DFT results

Task: estimate the r2SCAN on r2SCAN+rVV10 geometries result for a surface Si atom (bonded to H and 2 Si, and to C of the adsorbate; 1.4 Å below the adsorbate-free surface's top heavy atom) beside reacted CF3COOH (inserted into a surface Si-Si bond) on dimerized Si(100) (2×1) fully covered by OH/H pairs, one per dimer, with the OH groups in line along one side of the row (at a coverage of 0.85/nm²) (remark: other products may be lower).
Answer: ground-state q_Bader(Si) 1.17 e and final-state partial charge on Si from Bader analysis, including the charge of the core hole -0.02 e

Q: What does rev-vdW-DF2 give for the band of the antisymmetric N-C stretch of CH3 bonded to N (mixed with the skeletal bend at Hf bonded to five N; rock of CH3 bonded to N; 2 modes per cell) at the reacting site after the step N-H* + Hf(NMe2)4 → N-Hf(NMe2)3* + HNMe2 on β-Si3N4(0001) with 6.0 NH2 and 6.0 NH per nm² (1.5 nm² cell) (remark: the product may have lower forms)?
A: The mean bond length ⟨r⟩ of the stretching bonds is 1.451 Å.

Task: estimate the ωB97M-V//ωB97X-D3(BJ) result for the gas-phase dissociative ionization e⁻ + Si(SiMe3)Cl2 → Si(SiMe3)Cl⁺ + Cl + 2 e⁻ (remark: not checked against measurements).
Answer: reaction threshold energy from thermochemistry at 0 K 11.00 eV

Task: estimate the LAK on r2SCAN geometries result for a Ga atom (bonded to 4 O; 3.42 Å from the defect) at interstitial H (charge +1; as a hydroxyl; nearest metals Zn at 2.3 Å, Zn at 2.4 Å, In at 2.5 Å, Ga at 2.7 Å and Ga at 3.4 Å) in amorphous InGaZnO4 of low density (5.53 g/cm³) (remark: such values missed their lab check; a learned potential made the glass).
Answer: NQCC C_Q for Ga-71 -8.4 MHz

Q: What does harmonic transition-state theory on optB88-vdW//rev-vdW-DF2 give for the reaction TiCpCl2* → TiCl2* + (Cp)* on Si-terminated C54-TiSi2(111) (remark: the same calculation in rev-vdW-DF2 missed its lab check on barriers; the surface itself rearranges; the saddle is mainly another motion than the bond's breaking)?
A: The log10 of the reverse rate coefficient in s⁻¹ per surface site at 300 °C, for unit coverages of the reacting species is 7.8.

Task: estimate the HSE06-D3(BJ)//r2SCAN+rVV10 result for the reaction O-HfCl3* + MeNH2 → O-HfCl2(NHMe)* + HCl (co-reactant's ligand exchange; following O-H* + HfCl4 → O-HfCl3* + HCl; the grafted Hf is bonded to one O and one OH of the surface) on SiO2(101) surface (α-cristobalite) bearing 4.9 OH/nm² as single silanols (1.63 nm² surface cell) (remark: r2SCAN+rVV10 missed its lab check on barriers; a lower path may exist; the saddle may be that of another motion).
Answer: ΔE‡ (from the adsorbed state) 1.97 eV, transition-state energy relative to the separated reactants 0.64 eV, reverse reaction barrier relative to the adsorbed product state 0.10 eV and overall reaction barrier, maximum energy rise from any state to a subsequent state, including product desorption 2.21 eV

Q: What does ωB97M(2)//PBE0-D3(BJ) give for the gas-phase reaction GaMe2(OiPr) → GaMe2(OH) + propene (remark: not checked against measurements)?
A: The H_TS − H_reactants at 298 K, single step is 260.2 kJ/mol.

Q: What does GGA-PBEsol give for the Ru vacancy on hcp Ru(10-11) (in a larger cell of 144 sites, ideal cut, lowest-energy termination) (remark: not checked against measurements)?
A: The formation energy relative to the bulk is 1.27 eV.

Task: estimate the r2SCAN on r2SCAN+rVV10 geometries result for a vacuum-separated ZrO2 (011) slab containing 6 cation planes and constructed from the non-centrosymmetric orthorhombic structure (space group Pca2_1) (polar c axis, OH⁻ groups added to the positive face and H⁺ ions to the negative face, 1 of each per 38 Å² surface cell) (remark: not checked against measurements).
Answer: γ_surf (mean of both faces, relative to the crystal and free H2O at 0 K) 1.13 J/m2, relative energy ΔE taking the bulk m-phase (P21/c) and isolated H2O at 0 K as zero 495.2 meV per cation and energy of the parent bulk crystal relative to the bulk monoclinic (P21/c) phase 50.0 meV per cation

Q: What does rev-vdW-DF2 on r2SCAN+rVV10 geometries give for the reaction Si-O + HCl → Si-Cl + H-O of one molecule with one Si-O bond in Si22C22O33H66 model of organosilicate glass (SiCOH) with a methyl-to-silicon ratio of 1 (for one representative 1.63 Å Si–O bond, attacked Si coordinated by 3 O and 1 C, leaving O by 2 Si, Si–O–Si angle 145°) (remark: not checked against measurements; the glass is a bond-switching model)?
A: The reactant complex energy with respect to the isolated molecule and the empty glass is -0.50 eV.

Q: What does r2SCAN + T-matrix and Boltzmann transport give for gallium-site carbon (C_{Ga}) in GaAs (charge state +1, free-carrier scattering neglected) (remark: this method missed its lab check on dopants that give free carriers; the defect's scattering is probably a little low)?
A: The defect concentration for a 10% reduction in lattice thermal conductivity at 300 K is 1.9e+19 cm^-3 and the defect concentration for a 50% reduction in lattice thermal conductivity at 300 K is 3.6e+20 cm^-3.

Task: estimate the r2SCAN+rVV10 result for the reconstructed fluorinated rutile TiO2(110) surface with terminal and bridging F, after adsorption of 1.7 HF/nm² (1.15 nm² surface cell) (remark: a rebuilt layer, which a real surface needn't reach; sensitive to the slab's thickness).
Answer: back bonds broken per computational cell 10

Task: estimate the HSE06 (as a correction to r2SCAN forces) result for 4H-SiC (space group P63mc) (4H polytype).
Answer: lattice constant a 3.069 Å and unit-cell edge length c 10.048 Å
Experimentally, it has a = 3.081, c = 10.085 Å (4H).

Task: estimate the one-shot HSE06 on r2SCAN+rVV10 orbitals and geometries result for a free-standing (101) film of 8 cation layers cut from polar orthorhombic (Pca21) HfO2 (polar axis c, with 3 × (O replaced by 2 F) on each face per 36 Å² cell) (remark: not checked against measurements).
Answer: energy of the parent bulk crystal relative to the bulk monoclinic (P21/c) phase 71.9 meV per cation

Task: estimate the HSE06-D3(BJ)//r2SCAN+rVV10 result for the reaction O-H* + O-GaMe2* → (O)2GaMe* + CH4 (later ligand exchange; following O-H* + GaMe3 → O-GaMe2* + CH4; the grafted Ga is bonded to one O and one OH of the surface) on hydroxylated α-Al2O3(0001), with 15.3 bridging OH per nm² (1.37 nm² cell) (remark: r2SCAN+rVV10 missed its lab check on barriers).
Answer: activation energy E_a 1.38 eV and reverse reaction barrier relative to the adsorbed product state 1.94 eV

Task: estimate the LAK on r2SCAN geometries result for an O atom (neighbours Ga at 1.83 Å (which has 3 O), Ga at 1.88 Å (5 O), In at 2.13 Å (5 O); 3.09 Å from the defect) at an O vacancy (charge +1; the missing O was bonded to 2 Ga and 1 Zn; nearest metals Ga at 1.8 Å, Zn at 2.0 Å, In at 2.5 Å, Ga at 3.0 Å and Zn at 3.2 Å) in a-In–Ga–Zn–O with cation ratio In:Ga:Zn = 2:3:1 (remark: not checked against measurements; a learned potential made the glass; it may ionize in a larger cell; this form is never the stable one in HSE06).
Answer: one-third of the trace of the ¹⁷O hyperfine tensor -60.9 MHz, ¹⁷O hyperfine principal value (smallest in magnitude) -54.0 MHz, ¹⁷O hyperfine coupling A_yy (intermediate-magnitude principal value) -54.6 MHz and largest-magnitude ¹⁷O A-tensor principal component -74.2 MHz